Computed values

At the r2SCAN+rVV10 level, the reaction AlH* + F* + SiH4(g) → AlH2* + SiH3F(g) at a top Al atom (originally bonded to 3 O and 3 F) on fluorinated α-Al2O3 (0001) surface with an F coverage of 15.3 nm⁻² (surface area of 1.37 nm² per cell) (remark: not checked against measurements) shows a reaction energy of the ligand's uptake of 1.05 eV.
According to RPBE//r2SCAN+rVV10, the reaction HfCl3* + F* + SiCl4(g) → HfCl4* + SiFCl3(g) at a top Hf atom (originally bonded to 6 F) on HfF4 (100) surface (surface area of 1.52 nm² per cell) (remark: not checked against measurements; a state may be metastable) has a reaction energy of the ligand's uptake of 0.46 eV.